Crystal & Symmetry & System & Method & Result \\
\hline
AlFe$_2$B$_2$ MAB phase & - & transition: Curie & PBE linear response, mean field & mean-field Curie temperature by linear response 703 K \\
Co2MnGe & Fm-3m & transition: Curie & PBE linear response, mean field & mean-field Curie temperature by linear response 1254 K \\
TcVF$_6$ & R$\bar{3}$, rhombohedral & transition: Curie & r2SCAN linear response, mean field & mean-field Curie temperature by linear response 392 K \\
Co$_2$CsO$_6$ & Fd$\bar{3}$m, cubic & transition: Curie & r2SCAN linear response & mean-field Curie temperature by linear response 473 K; Curie-Weiss temperature by linear response 473 K \\
full-Heusler MnRh$_2$Si & - & transition: Curie & PBE linear response, mean field & mean-field Curie temperature by linear response 479 K \\
Fe$_3$Sm$_4$GeO$_{12}$ & P$\bar{1}$, triclinic & transition: Curie & r2SCAN+U linear response & mean-field Curie temperature by linear response 554 K; Curie-Weiss temperature by linear response -494 K; magnon bandwidth by linear response 82 meV; spin-wave stiffness by linear response 496 meV Å² \\
V$_2$NbO$_6$ & P4$_2$/mnm, tetragonal & transition: Curie & PBE linear response, mean field & mean-field Curie temperature by linear response 595 K \\
Lu6VSb2 & P-62m & transition: Curie & PBE linear response, mean field & mean-field Curie temperature by linear response 253 K \\
FeCoCsO$_4$ & I$\bar{4}$, tetragonal & transition: Curie & r2SCAN linear response, mean field & mean-field Curie temperature by linear response 2415 K \\
Fe$_3$Ni$_3$Se$_5$S$_3$ & Cm, monoclinic & transition: Curie & r2SCAN linear response & mean-field Curie temperature by linear response 1267 K; Curie-Weiss temperature by linear response -282 K; magnon bandwidth by linear response 270 meV; spin-wave stiffness by linear response 2704 meV Å² \\
Ni$_2$Co$_3$Gd & P6/mmm, hexagonal & transition: Curie & the spins' linear response (PBE+U, then mean field) & mean-field Curie temperature by linear response 1237 K; Curie-Weiss temperature by linear response 23 K \\
CrFeO$_3$ & R$\bar{3}$, rhombohedral & transition: Curie & r2SCAN linear response, mean field & mean-field Curie temperature by linear response 642 K \\
Heusler Co$_2$MnTi & - & transition: Curie & r2SCAN linear response, mean field & mean-field Curie temperature by linear response 1782 K \\